Calculated properties

* initially bare 4H-SiC(11-20), after adsorbing 14.9 Cl per nm², 1.07 nm² cell: r2SCAN+rVV10 (remark: a rebuilt layer, which a real surface needn't reach) mean QTAIM (Bader) atomic charge in the starting surface, surface Si subsequently bonded to 1 added Cl 2.85 e, mean net atomic charge (Bader) after modification, surface Si with 1 added Cl neighbours 2.89 e, average initial length of the Si–C back bonds left unbroken by the modification, for surface Si atoms that bond to 1 added Cl 1.858 Å, final mean length of surviving Si–C back bonds at surface Si coordinated by 1 added Cl 1.854 Å